Calculated properties

When the band of the O-H stretch of weakly hydrogen-bonded OH bonded to Si (the 3rd highest in wavenumber of 3 such; one mode per cell) at the reacting site after the step Hf-O-H* + ZrCl4 → Hf-O-ZrCl3* + HCl (earlier: HfCl4 binds at O-H and loses Cl as HCl, then H2O replaces the grafted group's Cl with OH, releasing HCl (three times)) on α-cristobalite SiO<sub>2</sub>(101) surface with 4.9 single silanol groups per nm² (computational cell 1.6 nm² in area) is calculated with rev-vdW-DF2 (remark: such values missed their lab check in r2SCAN+rVV10; the product may have lower forms), the harm. freq. is 3479 1/cm.